First-principles data

Q: What does WC give for PtSeTe (space group P3m1)?
A: The near-Fermi-level density of states (DOS, window half-width ≈ 0.2 eV) is 0.339 states/eV per atom and the ⟨vF⟩ is 4.894 10⁵ m/s.

Q: What does PBEsol give for Mn2Fe3 (space group C2/m)?
A: The near-Fermi-level density of states (DOS, window half-width ≈ 0.2 eV) is 1.615 states/eV per atom.

Q: What does PW91 give for the Fe3Mn(010) surface (space group Cmmm) (5.9 Å film) (remark: doubtful)?
A: The near-Fermi-level density of states (DOS, window half-width ≈ 0.2 eV) is 1.245 states/eV per atom, the spin polarization near the Fermi level is -10.82 % and the largest single-site spin moment (m_max) is 2.436 μB.

Task: estimate the r²SCAN result for a (100) slab of FeCo (about 8 Å thick).
Answer: near-Fermi-level density of states (DOS, window half-width ≈ 0.2 eV) 0.512 states/eV per atom and largest single-site spin moment (m_max) 3.207 μB

Task: estimate the PBEsol result for a (010)-oriented surface of molybdenum diphosphide (MoP2) (space group Cmc2_1) (11.1 Å film).
Answer: near-Fermi-level density of states (DOS, window half-width ≈ 0.2 eV) 0.260 states/eV per atom

Task: estimate the revPBE result for the (110) surface of Heusler MnCo2Si (space group Fm-3m) (7.8 Å film).
Answer: near-Fermi-level density of states (DOS, window half-width ≈ 0.2 eV) 0.654 states/eV per atom, spin polarization near the Fermi level 19.01 % and largest single-site spin moment (m_max) 3.158 μB

Task: estimate the PBEsol result for zirconium carbosulfide MAX phase.
Answer: near-Fermi-level density of states (DOS, window half-width ≈ 0.2 eV) 0.197 states/eV per atom

Task: estimate the PBE result for CrMo3N4 (space group P-6m2) (remark: doubtful).
Answer: near-Fermi-level density of states (DOS, window half-width ≈ 0.2 eV) 0.543 states/eV per atom, Hill shear modulus 209.3 GPa, Hill-averaged Young's modulus 522.4 GPa, elastic constant C11 593.4 GPa, elastic constant C12 194.4 GPa and elastic constant C13 197.2 GPa

Task: estimate the PBE result for the MnNbGe4(100) surface (space group C2/m) (8.4 Å film).
Answer: near-Fermi-level density of states (DOS, window half-width ≈ 0.2 eV) 0.674 states/eV per atom, spin polarization near the Fermi level 0.90 % and largest single-site spin moment (m_max) 2.262 μB

Q: What does LDA give for the Cu2Ni(100) surface (space group C2/m) (7.6 Å film)?
A: The near-Fermi-level density of states (DOS, window half-width ≈ 0.2 eV) is 1.037 states/eV per atom.

Q: What does PBEsol give for the C54 titanium disilicide(100) surface (space group Fddd) (4.8 Å film)?
A: The near-Fermi-level density of states (DOS, window half-width ≈ 0.2 eV) is 0.627 states/eV per atom.

Q: What does r²SCAN give for a (100) slab of WNbO4 (about 11 Å thick ({110} on the underlying tetragonal axes), with Se for the outermost O)?
A: The near-Fermi-level density of states (DOS, window half-width ≈ 0.2 eV) is 0.508 states/eV per atom.

Task: estimate the PBEsol result for the TiZrHfN3(010) surface (space group Imm2) (4.5 Å film) (remark: doubtful).
Answer: near-Fermi-level density of states (DOS, window half-width ≈ 0.2 eV) 0.496 states/eV per atom

Q: What does PBEsol give for the ordered WGe0.5Si1.5(010) surface (space group Amm2) (4.6 Å film)?
A: The near-Fermi-level density of states (DOS, window half-width ≈ 0.2 eV) is 0.748 states/eV per atom.

Task: estimate the r²SCAN result for D023 ZrAl3 (space group I4/mmm).
Answer: near-Fermi-level density of states (DOS, window half-width ≈ 0.2 eV) 0.250 states/eV per atom

Q: What does PBE give for the (11-20) surface of Ge3Si3C2 (space group P3m1) (8.4 Å film)?
A: The near-Fermi-level density of states (DOS, window half-width ≈ 0.2 eV) is 0.252 states/eV per atom.

Q: What does PBE give for a (001)-oriented surface of gallium bismuthide (GaBi) (space group P4/nmm) (14.1 Å film) (remark: doubtful)?
A: The near-Fermi-level density of states (DOS, window half-width ≈ 0.2 eV) is 0.295 states/eV per atom.

Task: estimate the PBE result for the ordered Hf0.5Zr0.5Se2(11-20) surface (space group R-3m) (7.4 Å film).
Answer: near-Fermi-level density of states (DOS, window half-width ≈ 0.2 eV) 0.253 states/eV per atom

Q: What does PBEsol give for the L12 FeNi3(111) surface (space group Pm-3m) (6.0 Å film)?
A: The near-Fermi-level density of states (DOS, window half-width ≈ 0.2 eV) is 0.913 states/eV per atom, the spin polarization near the Fermi level is -65.90 % and the largest single-site spin moment (m_max) is 2.953 μB.

Q: What does PBEsol give for NiAs-type titanium(II) sulfide?
A: The near-Fermi-level density of states (DOS, window half-width ≈ 0.2 eV) is 0.556 states/eV per atom and the ⟨vF⟩ is 2.837 10⁵ m/s.

Q: What does PBE give for NiFe4 (space group Fmmm)?
A: The near-Fermi-level density of states (DOS, window half-width ≈ 0.2 eV) is 0.961 states/eV per atom and the largest single-site spin moment (m_max) is 2.592 μB.

Task: estimate the PBE+D3 result for the Al2Zn(001) surface (space group Immm) (4.2 Å film).
Answer: near-Fermi-level density of states (DOS, window half-width ≈ 0.2 eV) 0.446 states/eV per atom

Q: What does r²SCAN give for a (100)-oriented surface of yttrium tetraboride (YB4) (space group P4/mbm) (14.0 Å film)?
A: The near-Fermi-level density of states (DOS, window half-width ≈ 0.2 eV) is 0.200 states/eV per atom.

Task: estimate the PBEsol result for the IrMn3(0001) surface (space group P6_3/mmc) (8.0 Å film) (remark: doubtful).
Answer: near-Fermi-level density of states (DOS, window half-width ≈ 0.2 eV) 1.175 states/eV per atom

Q: What does PBEsol give for the CuNiCo(100) surface (space group Imm2) (4.9 Å film)?
A: The near-Fermi-level density of states (DOS, window half-width ≈ 0.2 eV) is 1.322 states/eV per atom, the spin polarization near the Fermi level is -75.12 % and the largest single-site spin moment (m_max) is 1.866 μB.

Q: What does PBE give for a (10-10)-oriented surface of cobalt digermanide (CoGe2) (space group P-3m1) (7.9 Å film)?
A: The near-Fermi-level density of states (DOS, window half-width ≈ 0.2 eV) is 0.707 states/eV per atom and the spin polarization near the Fermi level is -27.99 %.

Q: What does r2SCAN+SOC give for ordered Cd0.5Zn0.5Sb2 (space group F222) (remark: doubtful)?
A: The near-Fermi-level density of states (DOS, window half-width ≈ 0.2 eV) is 0.022 states/eV per atom.

Task: estimate the r²SCAN result for the (010) surface of TaVNbWO8 (space group Imm2) (10.2 Å film) (remark: doubtful: the cell isn't fully relaxed).
Answer: near-Fermi-level density of states (DOS, window half-width ≈ 0.2 eV) 0.425 states/eV per atom

Task: estimate the LDA result for a 2D sheet of Tl2PbGeTe2 (space group R3m) (1 layer).
Answer: near-Fermi-level density of states (DOS, window half-width ≈ 0.2 eV) 0.043 states/eV per atom

Q: What does PBE+D3(BJ) give for a 2D sheet of 2H-tantalum(IV) sulfide (2 layers)?
A: The near-Fermi-level density of states (DOS, window half-width ≈ 0.2 eV) is 0.738 states/eV per atom.

Q: What does LDA give for MnCo (space group Pm-3m)?
A: The near-Fermi-level density of states (DOS, window half-width ≈ 0.2 eV) is 1.064 states/eV per atom, the ⟨vF⟩ is 2.656 10⁵ m/s, the spin polarization near the Fermi level is 77.80 % and the largest single-site spin moment (m_max) is 2.523 μB.

Task: estimate the RPBE result for a (100) film of Fe2Co5 (about 8 Å thick ({310} on the underlying cubic axes), with Mn for the outermost Fe).
Answer: near-Fermi-level density of states (DOS, window half-width ≈ 0.2 eV) 1.098 states/eV per atom, spin polarization near the Fermi level -68.30 % and largest single-site spin moment (m_max) 3.895 μB